{"compound": "Si(110), each top Si atom capped by one H, after adsorption of 1.6 HF nm⁻²", "system": "1.25 nm² surface cell", "method": "HSE06//r2SCAN+rVV10", "remark": "a rebuilt layer, which a real surface needn't reach; r2SCAN+rVV10 missed its lab check on level shifts", "highest occupied level of the slab's upper half (relative to vacuum) [eV]": -5.47, "lowest unoccupied level of the slab's upper half (relative to vacuum) [eV]": -3.78}
{"compound": "β-Si₃N₄(0001) with 6.0 OH and 6.0 NH per nm², after replacing 0.7 OH per nm² by F", "system": "1.50 nm² surface cell", "method": "r2SCAN+rVV10", "remark": "the starting surface has a lower form", "highest occupied level of the slab's upper half (relative to vacuum) [eV]": -6.75, "lowest unoccupied level of the slab's upper half (relative to vacuum) [eV]": -1.39}